At the HSE03 level, the point defect P_{Se} in 1T-SnSSe (1-in-9 doping, with +0.75% equibiaxial strain parallel to (0001)) (remark: doubtful) shows a net μ_spin per cell of 1 Bohr magnetons.

At the PBE level, a neutral N interstitial in In5AlN6 [P3m1] (36-atom cell) (remark: doubtful: the moment doesn't fit the electron count, so bands are partly filled on this k-mesh) shows a net μ_spin per cell of 1.123 Bohr magnetons and a largest local magnetic moment (spin contribution) of 0.387 Bohr magnetons.